With r²SCAN, we obtain for the (01-1) surface of Cs8Pb7SnO12 in P1 (remark: about 0.4 eV more on a face of like energy) an ionisation energy I at the semilocal level of 3.33 eV and an electron affinity E_ea calculated with a semilocal XC functional of 0.75 eV.

Calculations on BaOs2As2 in I4/mmm with r²SCAN yield a volumetric mass density of 10.23 g/cm^3, an energy above the convex hull of competing phases of 145 meV per atom, a crystal binding energy relative to isolated atoms of 5.28 eV per atom and a DOS at the Fermi level of 0.42 per eV per atom.

With r²SCAN, we obtain for a MoGaAl(001) slab in I41/amd (remark: on (001), next to Mo) a H2 dissociation barrier relative to the adsorbed molecule at the r2SCAN level of 0.11 eV, an E_ads(dissociated H2, adjacent fragments, r2SCAN) of -0.73 eV and a transition-state energy E_TS for dissociative adsorption of H2 (r²SCAN) of -0.54 eV.

With r2SCAN+rVV10, we obtain for AgGa5S8 in P-42m an average volume per atom of 21.3 Å³/atom.

Calculations on Sc2MoSi2 in P4/mbm with r2SCAN, Reuss's bound at 300 K yield a r2SCAN Reuss-averaged bulk modulus at 300 K of 126.3 GPa.

Calculations on the (110) surface of Li2C2 in Cmce with r²SCAN yield a specific surface energy of 0.53 J m-2.

With r2SCAN+rVV10, we obtain for Mg12AsTe10Br in P-42m a volumetric mass density of 3.66 g/cm^3, an energy above the convex hull of competing phases of 37 meV per atom and a crystal binding energy relative to isolated atoms of 3.15 eV per atom.

Calculations on Y2FeTiO6 in P21/c with r²SCAN yield a net magnetic moment μ of 0.00 Bohr magnetons per atom.